| compound | symmetry | system | theory | calculated largest spacing between adjacent energy levels near the Fermi level [eV] | calculated ε(lowest unoccupied) − ε(highest occupied) [eV] |
|---|---|---|---|---|---|
| ordered Ge0.2Si0.8O2 | F222, orthorhombic | neutral vacancy on the silicon sublattice, 30-atom simulation cell | GW (G0W0@r2SCAN) | 8.050 | 8.050 |